formula; system; theory; remark; nuclear quadrupole coupling constant C_Q of ¹⁷O [MHz]
amorphous oxide of In and Ga in the atomic ratio 2:1; "O atom (bonded to 2 In and 2 Ga; to 2 In and 1 Ga without the defect; 3.68 Å from the defect) at interstitial H (charge -1; as H on metal; nearest metals In at 1.8 Å, In at 2.0 Å, Ga at 2.4 Å, Ga at 3.3 Å and Ga at 3.6 Å)"; LAK on r²SCAN geometries; "such values missed their lab check; a learned potential made the glass; usually not the lowest form at this charge"; 1.95